Calculations on AgInGa [Ima2, No. 46] (fixed AgInSn cell) with HSE06 yield a density of states within about 0.2 eV of the Fermi energy of 0.380 states/eV per atom.
With LDA, we obtain for Sc3Ag2Al [P-3m1, No. 164] a density of states within about 0.2 eV of the Fermi energy of 0.793 states/eV per atom.
With rMS-RPBEl, we obtain for TaMoW2 [Fm-3m, No. 225] a density of states within about 0.2 eV of the Fermi energy of 0.403 states/eV per atom.
With LDA, we obtain for SrLaAuGa [F-43m, No. 216] a density of states within about 0.2 eV of the Fermi energy of 0.686 states/eV per atom and an average electron speed at the Fermi level of 4.764 10⁵ m/s.
Calculations on RuNiSi2 [P4mm, No. 99] with vdW-DF2 yield a density of states within about 0.2 eV of the Fermi energy of 0.506 states/eV per atom, an average electron speed at the Fermi level of 2.479 10⁵ m/s, an orientationally averaged unscreened plasma frequency of 3.219 eV, a bare in-plane plasma frequency ω_p,ab of 2.894 eV, a Drude plasma frequency for light polarized along c of 3.787 eV and a (ρλ)_avg over directions of 17.41 10⁻¹⁶ Ω m².
Calculations on Mg5ZnSe [P4/mmm, No. 123] with HSEsol yield a density of states within about 0.2 eV of the Fermi energy of 0.351 states/eV per atom.
With mBEEF, we obtain for Zr2InAl [I-4m2] a density of states within about 0.2 eV of the Fermi energy of 0.493 states/eV per atom and an average electron speed at the Fermi level of 3.290 10⁵ m/s.
With rSCAN, we obtain for CaPdAg4 [F-43m, No. 216] a density of states within about 0.2 eV of the Fermi energy of 0.260 states/eV per atom.
Calculations on MgScCu4 [F-43m, No. 216] with r2SCAN+SOC yield a density of states within about 0.2 eV of the Fermi energy of 0.488 states/eV per atom.
With HSE12, we obtain for CaN2 [I4/mmm, No. 139] a density of states within about 0.2 eV of the Fermi energy of 0.305 states/eV per atom and an average electron speed at the Fermi level of 7.471 10⁵ m/s.
Calculations on hexagonal Mn3Ge (+0.8% equibiaxial strain in (0001)) with PBEsol yield a density of states within about 0.2 eV of the Fermi energy of 1.273 states/eV per atom, a spin polarisation of the electronic states near the Fermi level of 50.68 %, a largest local magnetic moment (spin contribution) of 1.482 μ_B, a strain energy of 1.850 meV/atom and a mean in-plane normal stress in the tension-positive convention of 3.413 GPa. Experimentally, unstrained Mn3Ge (D0_19, P63/mmc) has an ordered moment of 2.4 μB (for Mn, 77 K, composition Mn3.4Ge).
Calculations on ordered Hf0.5Zr0.5Mn2 [F-43m, No. 216] (uniaxial strain ∥ [110]: +1%) with PBEsol+SOC yield a density of states within about 0.2 eV of the Fermi energy of 1.083 states/eV per atom, a largest local magnetic moment (spin contribution) of 0.876 μ_B and a max. abs. orbital moment on a single atom of 0.011 μ_B.